| Crystal | System | Method | Remark | Conduction band offset between the metal Fermi level and the oxide, E_CBM − EF [eV] |
|---|---|---|---|---|
| stack of orthorhombic Hf0.5Zr0.5O2 between W(001) electrodes | at interface 2 | DFT (r2SCAN) | one small model of the interface; the same calculation in HSE06 failed its lab check | 1.24 |
| a stack of amorphous SiO2 between Ru(0001) electrodes with 1.1 more O per nm² | interface 2 | DFT (r2SCAN) | one small model of the interface; the same calculation in HSE06 failed its lab check | 2.99 |
| stack of monoclinic HfO2(010) between W(110) electrodes | at interface 1 | DFT-PBEsol | one small model of the interface; the same calculation in HSE06 failed its lab check | 0.79 |
| stack of monoclinic HfO2(010) between TiN(001) electrodes | at interface 1 | LAK | one small model of the interface; the same calculation in HSE06 failed its lab check | 0.82 |